Calculated properties

Task: estimate the r2SCAN result for LaMgFe₄ (space group F4̄3m, no. 216).
Answer: ΔHf 0.2 eV/atom

Task: estimate the r2SCAN+U result for TiNbF₆ (space group I4/mmm, no. 139).
Answer: electron effective mass mn* (density of states) 13 mₑ, Nc at room temperature 1.1e+21 per cm³, gap to the next-higher conduction band in the same spin channel 0.00 eV, absolute energy difference between the majority- and minority-spin conduction band edges 0.59 eV, hole effective mass 5.3 mₑ and hole DOS mass mdh 13 mₑ

Q: What does r2SCAN+U give for CaYMo₂O₈ (space group I4̄, no. 82)?
A: The Y 4d electron count per atom (filled states) is 1.1, the occupied Y 4d band center relative to the valence band maximum is -5.15 eV, the Mo 4d electron count per atom (filled states) is 3.4, the occupied Mo 4d band center relative to the valence band maximum is -5.96 eV, the O 2p electron count per atom (filled states) is 4.9 and the occupied O 2p band center relative to the valence band maximum is -4.49 eV.

Task: estimate the r2SCAN result for LaCoAl₄ (space group Pmma, no. 51).
Answer: bulk modulus B0 90 GPa